N_Sb at the (111) intrinsic stacking fault in cubic aluminum antimonide (AlSb) (#216) (charge 0) was studied in r2SCAN (VASP) (remark: not checked against measurements), where its ΔE_seg (site adjacent to the fault plane, nearest position, negative = segregation favored) equals 0.022 eV, its minimum segregation energy among sites near the fault, negative if attractive equals 0.015 eV and its change in the fault energy per 1% of sites (of the Sb sites, estimated for a dilute random solution) equals -1.2 mJ/m². Within rev-vdW-DF2//r2SCAN+rVV10, an inhibitor layer of pyrrole (bound by pyrrole + OH* → C4H4N* + H2O) on amorphous HfO2 surface with an OH density of 6.7 nm⁻² (1.19 nm² cell) (remark: r2SCAN+rVV10 missed its lab check on layers' densities and losses; one patch of a glass that a learned potential made; the full layer is unfavourable at 200 °C and 100 Pa) is found to have a saturation coverage, until sites run out or further molecules gain over 0.5 eV less than the first of 3.3 molecules per nm². the reaction C2H6* → C2H5* + H* on Ni(111) was studied in RPBE//rev-vdW-DF2 (remark: not checked against measurements), where its surface reaction energy ΔE, each adsorbate in its own cell equals 0.59 eV. Within r2SCAN+rVV10, a free-standing (111) film of 5 cation layers cut from polar orthorhombic (Pca21) Hf0.5Zr0.5O2 (polar axis c, Hf and Zr in alternate planes, with 2 H2O taken up on each face per 45 Å² cell) (remark: not checked against measurements; sensitive to the arrangement of H; the k-mesh can miss a band edge) is found to have an EA (bulk band edge, positive polar face) of 1.94 eV and a bulk-based EA of the negatively polarized surface of 3.37 eV. gaseous CF2=CFCH=CH2 (name: 1,1,2-trifluoro-1,3-butadiene) was studied in ωB97M-V//ωB97X-D3(BJ), where its E(cation//cation) − E(cation//neutral) equals -0.38 eV. The reaction O-H* + HfCl4 → O-HfCl3* + HCl at a full inhibitor layer of aniline (bound by aniline + OH* → C6H6N* + H2O; 2.7 per nm²), less one molecule per cell, on model native oxide of Mo: a-MoO3, 4.1 OH nm⁻² (1.46 nm² cell) was studied in optB88-vdW//r2SCAN+rVV10 (remark: not checked against measurements; a structure isn't fully relaxed; one patch of a glass that a learned potential made), where its reaction energy between isolated reactants and isolated products equals -0.74 eV. A Ga atom (bonded to 5 O; 2.69 Å from the defect) at interstitial H (charge -1; as H on metal; nearest metals Ga at 1.7 Å, Ga at 2.0 Å, Ga at 2.2 Å, Ga at 2.7 Å and Ga at 2.9 Å) in amorphous Ga-Zn mixed oxide with a molar Ga-to-Zn ratio of 5:1 was studied in DFT-r2SCAN (remark: such values missed their lab check; a learned potential made the glass; usually not the lowest form at this charge), where its gallium-71 quadrupolar coupling C_Q equals 22.6 MHz and its quadrupolar asymmetry parameter ηQ equals 0.04. The reaction O-H* + Mo(PhEt)2 → O-Mo(PhEt)(PhEt·H)* (Mo(PhEt)2 = bis(ethylbenzene)molybdenum) at a full inhibitor layer of bis(dimethylamino)dimethylsilane (bound by SiMe2(NMe2)2 + H* → SiC4H12N* + C2H7N; 2.1 per nm²) on amorphous SiO2 surface with an OH density of 4.1 nm⁻² (1.45 nm² cell) was studied in rev-vdW-DF2//r2SCAN+rVV10 (remark: not checked against measurements; one patch of a glass that a learned potential made; the slab has a lower form), where its transition-state energy relative to the separated reactants equals 1.76 eV, its surface reaction barrier starting from the adsorbed state equals 2.37 eV, its increase in TS energy caused by the inhibitor, relative to the uninhibited surface, each at its best site equals 1.81 eV and its reaction energy with the products still adsorbed, referenced to the separated reactants equals 0.90 eV. Within transition-state theory on r2SCAN+rVV10, one Kr atom in hydrogenated amorphous silicon carbide (SiC:H) with 42% H (modelled as Si40C44H60) (at one cell's bottleneck, centred 1.53 Å from the nearest atom of the undisturbed glass, closest contact Kr to H 2.46 Å) (remark: not checked against measurements; the glass is a bond-switching model; uncertain by an order of magnitude or more; a real film may be far more permeable) is found to have a decimal logarithm of the permeability P (mol m⁻¹ s⁻¹ Pa⁻¹) of that simulation cell in the dilute-gas limit at 25 °C of -42.6, a decimal logarithm of the permeability P (mol m⁻¹ s⁻¹ Pa⁻¹) of that simulation cell in the dilute-gas limit at 200 °C of -32.1 and a decimal logarithm of the permeability P (mol m⁻¹ s⁻¹ Pa⁻¹) of that simulation cell in the dilute-gas limit at 400 °C of -26.8. W (Im-3m) (under a constant hydrostatic tension of 2 GPa, in tension along [111], other stresses relaxed, stress and strain counted from the hydrostatic state) was studied in DFT-r2SCAN (remark: not checked against measurements), where its theoretical tensile strength, taken at the first true-stress peak equals 41.7 GPa and its engineering strain at the peak of the tensile stress–strain curve equals 25 %. An O atom (bonded to 4 In; 2.91 Å from the defect) at interstitial H (charge -1; as a hydroxyl; nearest metals Zn at 2.2 Å, In at 2.4 Å, In at 2.6 Å, Ga at 2.7 Å and Zn at 3.2 Å) in amorphous In-Ga-Zn oxide (In:Ga:Zn = 4:1:1) was studied in HSE06 on r2SCAN geometries (remark: such values missed their lab check; a learned potential made the glass; the structure isn't a minimum in HSE06; metals trap two of the electrons, and in HSE06 such forms are almost never as stable as charge +1; includes a lasting rearrangement of the glass), where its ¹⁷O quadrupolar coupling constant C_Q equals -2.22 MHz. Within RPBE//rev-vdW-DF2, transfer of the cyclo-CCHCHCHCHCH ligand from the Ru adatom of Ru(cyclo-CCHCHCHCHCH)* to the Ru(0001) surface is found to have an intrinsic activation energy of the surface step, from the adsorbed reactant of 0.38 eV. the gas-phase reaction AsH2(NHtBu) → AsH + tBuNH2 was studied in r2SCAN-D4//PBE0-D3(BJ) (remark: not checked against measurements), where its heat of reaction at 298 K (ΔH, negative if exothermic) equals 117.0 kJ mol⁻¹. Within DFT-HSE06, Na_Al in CuAu-ordered Ga0.5Al0.5As (#115) (an ordered alloy) (remark: a further charge may be stable) is found to have a highest stable charge state of 0.00 e and a q_min (lowest stable charge state) of -2 e. An O atom (bonded to 1 In and 2 Ga at 1.83 to 2.10 Å) in amorphous In-Ga-Zn oxide (In:Ga:Zn = 2:1:1) (defect-free, quenched sample 3) was studied in r2SCAN with semicore states (remark: such values missed their lab check; a learned potential made the glass), where its ¹⁷O quadrupolar coupling constant C_Q equals 5.07 MHz. Within DFT-r2SCAN, a Ga atom (bonded to 4 O; 2.43 Å from the defect) at interstitial H (charge -1; as a hydroxyl; nearest metals Ga at 2.4 Å, Zn at 2.5 Å, Zn at 2.6 Å, In at 2.7 Å and In at 2.8 Å) in amorphous InGaZnO4 (cooled at 3 K/ps) (remark: not checked against measurements; a learned potential made the glass; metals trap two of the electrons, and in HSE06 such forms are almost never as stable as charge +1; includes a lasting rearrangement of the glass; without the cell's charged background, about 0.2 eV higher per unit of positive charge; with the core hole its sign may differ) is found to have a Ga 1s binding energy shift in the initial-state approximation, relative to the Ga mean in the pristine film of 0.30 eV and an initial-state contribution to the Ga 1s binding energy shift, referenced to the same atom with no defect present of 0.13 eV. Within DFT-PBEsol, eta2-CuAl (#12) (remark: not checked against measurements) is found to have an areal ballistic conductance for transport normal to the (001) plane of 0.631 ×10¹⁵ S/m², an areal ballistic conductance for transport normal to the (100) plane of 0.560 ×10¹⁵ S/m², an areal ballistic conductance for transport normal to the (010) plane of 0.641 ×10¹⁵ S/m², an areal ballistic conductance for transport normal to the (110) plane of 0.640 ×10¹⁵ S/m², an areal ballistic conductance for transport normal to the (101) plane of 0.594 ×10¹⁵ S/m² and an areal ballistic conductance for transport normal to the (011) plane of 0.673 ×10¹⁵ S/m². V_O–2H complex near the interface of a-Al2O3 on a-InGaZnO4 (1.4 Å into the amorphous Al2O3 from interface 2) was studied in DFT-HSE06 (remark: one site in one model; a nearby site is lower; a lower state of another sort isn't counted; a lower structure may be missing; the passivant doesn't stay bonded at the defect; includes a wider rearrangement of the stack; an unsure charge correction; not checked against measurements), where its ΔE of the passivation reaction with H2 molecules as reference, EF = midgap of a-InGaZnO4 (ΔE < 0 exothermic) equals -3.26 eV. the appearance of Cl⁺ from gaseous GeCl3I under electron impact (co-products: GeCl2I + 2 e⁻) was studied in ωB97M-V//ωB97X-D3(BJ) (remark: not checked against measurements), where its thermochemical threshold at 0 K equals 16.65 eV. an N dangling bond with three Ga back bonds close to the interface of Al2O3 on (0001) Al0.25Ga0.75N (1.0 Å into the Al0.25Ga0.75N from interface 2, the N face, (000-1), of Al0.25Ga0.75N against Al2O3, total charge +1, reaction: among the atoms of N-H + H on an anion, a step that breaks N-H and O-H and forms N-H and O-H) was studied in HISS (remark: one path at one site in one model; not checked against measurements), where its relative IS energy (reference: neutral dangling bond alone + H2 gas + hole at Ev of Al0.25Ga0.75N) equals -4.71 eV and its relative energy of the final state (zero = isolated neutral dangling bond + H2 gas + hole at EV of Al0.25Ga0.75N) equals -4.71 eV. Si_Al–B_Al in wurtzite aluminum nitride (#186) (charge +1, atom: Si with 4 N at 1.72 to 1.79 Å, part of the defect) was studied in PBEsol ΔSCF on r2SCAN geometries (remark: such values missed their lab check; the frozen core may make Si's shifts 10 to 20% too large), where its Si 2p BE shift referenced to the silicon-on-aluminum defect with charge +1 equals -0.46 eV. Ge on Si's site next to interstitial C in diamond cubic Si (Fd-3m) (charge +1, spin 1/2, about Cs symmetry, nucleus: C with 3 Si at 1.77 to 1.85 Å, part of the defect and with the most spin) was studied in PBEsol on HSE06 geometries (remark: sensitive to the k-mesh), where its spin-up minus spin-down electron count in the atom's Voronoi cell equals 0.191 electrons. the perovskite phase of LaScO3 ((001) film at 0% biaxial strain, space group Pnma) was studied in r2SCAN+rVV10 (remark: not checked against measurements), where its Sc effective coordination number equals 6, its maximum Sc displacement from the ideal position equals 0.00 angstrom and its maximum O displacement from the ideal position equals 0.58 angstrom. Within DFT-PBEsol, P42/nmc tetragonal ZrO2 containing 3.12% strontium and 3.12% molybdenum on the metal sites (stress-free, one quasi-random Zr30SrMoO64 cell) (remark: not checked against measurements) is found to have a calculated band gap Eg (counting any defect levels) of 2.43 eV. the reaction MoF6(g) + 3 HCHO(g) → Mo(s) + 3 CO(g) + 6 HF(g) was studied in r2SCAN+rVV10//rev-vdW-DF2 (remark: this method missed its lab check, putting depositions too far uphill), where its ΔEel for the reaction equals 2.92 eV, its free energy change of the reaction at 200 °C, 1 bar of each gas equals -0.58 eV, its free energy change of the reaction at 300 °C, 1 bar of each gas equals -1.28 eV and its free energy change of the reaction at 400 °C, 1 bar of each gas equals -1.98 eV. a single C adatom on monolayer MoS2 was studied in DFT-PBEsol (remark: not checked against measurements; the adatom is metastable, as it's lower once it enters or rearranges the surface), where its adatom adsorption energy E_ads (gas-phase atom as zero, negative if bound) equals -2.893 eV. The reaction Si-CH3 + HCl → Si-Cl + CH4 of one molecule with one Si-CH3 bond in hydrogenated amorphous SiCN with 39 atomic percent hydrogen (simulated as Si36N22C28H54) (at one 1.87 Å bond picked for a low transition state, with the attacked Si bonded to 1 N and 3 C, and the leaving C to 3 H and 1 Si at angles of 111°, 111° and 112° to the bond) was studied in r2SCAN+rVV10 (remark: the glass is a bond-switching model; the highest of 2 saddles; a higher saddle may lie on the way), where its ZPE correction to the barrier measured from the separated reactants (free gas and empty glass) equals -0.01 eV. Within ωB97M(2)//PBE0-D3(BJ), the gas-phase reaction [AlMe2(OMe)]2 → 2 AlMe2(OMe) (remark: not checked against measurements) is found to have an enthalpy of dissociation at 298 K of 240.4 kJ mol⁻¹. An In atom (bonded to 5 O; 3.39 Å from the defect) at interstitial H (charge +1; as a hydroxyl; nearest metals Zn at 2.3 Å, In at 2.6 Å, In at 2.6 Å, Zn at 2.6 Å and In at 2.9 Å) in amorphous In-Zn mixed oxide with a molar In-to-Zn ratio of 2:1 was studied in DFT-r2SCAN (remark: not checked against measurements; a learned potential made the glass; without the cell's charged background, about 0.2 eV higher per unit of positive charge; with the core hole its sign may differ), where its In 1s binding energy shift in the initial-state approximation, relative to the In mean in the pristine film equals 0.15 eV and its initial-state contribution to the In 1s binding energy shift, referenced to the same atom with no defect present equals 0.12 eV. Within ωB97X-D3(BJ), the pre-reaction complex in the gas-phase reaction of Al(CH3)3 with cyclo[NHSiH2NHSiH2] to give Al(NHSiH2NHSiH2CH3)(CH3)2 (singlet; second reactant: a molecular model of a silazane ring of two Si; surface modeled: silicon nitride) is found to have a separation of the silicon and carbon atoms between which the reaction forms a bond of 3.55 angstrom and a bond order (Mayer) of the Si–C bond formed on going from reactants to products of 0.00. Within RPBE//rev-vdW-DF2, SiF2I2* dissociation to SiFI2* + F* on Si-terminated PtSi(011) (cell axes ordered b < a < c) (remark: not checked against measurements) is found to have a surface reaction energy ΔE, each adsorbate in its own cell of -1.38 eV. Hf on Ga's site in zinc-blende GaAs (F-43m) (charge +1, no free-carrier scattering, 1e20 defects/cm³) was studied in PBEsol (partly with r2SCAN force constants) + T-matrix and Boltzmann transport (remark: the same calculation in r2SCAN missed its lab check on dopants that give free carriers; the defect's scattering is probably a little low; from a small supercell, whose images affect the defect strongly), where its average defect scattering rate of 0.5 THz phonons from the force-constant difference alone equals 0.11 ns⁻¹, its average defect scattering rate of 1 THz phonons from the force-constant difference alone equals 2.6 ns⁻¹, its average defect scattering rate of 1.5 THz phonons from the force-constant difference alone equals 31 ns⁻¹, its average defect scattering rate of 2 THz phonons from the force-constant difference alone equals 76 ns⁻¹, its average defect scattering rate of 3 THz phonons from the force-constant difference alone equals 36 ns⁻¹ and its average defect scattering rate of 4 THz phonons from the force-constant difference alone equals 7.3 ns⁻¹.